DFT results

With LDA, we obtain for ordered Al0.5Ga0.5Te (No. 8) (+3% equibiaxial strain in (001), other strain components zero) a hole eff. mass (directional harmonic avg.) of 0.245 mₑ.

With LDA, we obtain for ordered MoSSe0.5Te0.5 (No. 156) (-3% equibiaxial strain in (0001), other strain components zero) a hole eff. mass (directional harmonic avg.) of 1.443 mₑ.

With MN15-L, we obtain for Ne (neon) (No. 225) (remark: doubtful) a hole eff. mass (directional harmonic avg.) of 5.136 mₑ.

With r²SCAN+SOC, we obtain for the cesium scandium sulfide CsScS2 (No. 194) (under an applied pressure of 1 GPa) a hole eff. mass (directional harmonic avg.) of 0.672 mₑ.

With HLE17, we obtain for ordered Ga0.4Al0.6P0.2As0.8 (No. 44) a hole eff. mass (directional harmonic avg.) of 0.242 mₑ.

Calculations on Kr (krypton) (No. 225) (under an applied pressure of 1.5 GPa) with HSE06+D3 (remark: doubtful) yield a hole eff. mass (directional harmonic avg.) of 1.536 mₑ.

Calculations on GaYAg2GeO6 (No. 5) (under an applied pressure of 3 GPa) with GGA-PBEsol yield a hole eff. mass (directional harmonic avg.) of 1.741 mₑ.

Calculations on ordered PbS0.25Se0.25Te0.5 (No. 74) with r²SCAN yield a hole eff. mass (directional harmonic avg.) of 0.132 mₑ.